At the PBEsol level, orthorhombic Bi2Sr2O7 (space group Imma) shows a formation energy from the elements of -1.77 eV per atom. According to HSE06+D3(BJ), monoclinic Po3TeCl4 (space group Cm) has a formation energy from the elements of -0.48 eV per atom. At the PBEsol level, cubic PtZnTiMg (space group F-43m) shows a formation energy from the elements of -0.58 eV per atom. At the PET-OMat-S (machine-learned potential) level, tetragonal In2Ru3W (space group P4/mmm) shows a formation energy from the elements of 0.05 eV per atom. According to mBEEF, hexagonal Al3Zr2Hf2 (space group P6/mmm) has a formation energy from the elements of -0.46 eV per atom. According to PBEsol, trigonal RhRbTe2 (space group P-3m1) has a formation energy from the elements of -0.61 eV per atom. At the PBEsol level, CaV2PdO8 (space group P-3) shows a formation energy from the elements of -2.00 eV per atom. At the PET-OMAD-S (machine-learned potential) level, tetragonal InPd2Ti (space group P4/mmm) shows a formation energy from the elements of -0.58 eV per atom. According to WC, cubic NiMoNbTa (space group F-43m) has a formation energy from the elements of -0.06 eV per atom. At the r2SCAN level, LiNi2IO6 (space group R3) shows a formation energy from the elements of -1.04 eV per atom. According to HSE06, orthorhombic TaZr2C3 (space group Immm) (remark: doubtful: it includes the strain energy of another functional's geometry) has a formation energy from the elements of -0.96 eV per atom. At the HSE06 level, tetragonal ZrY2LaO (space group P4/mmm) (remark: doubtful: it includes the strain energy of another functional's geometry) shows a formation energy from the elements of -1.09 eV per atom.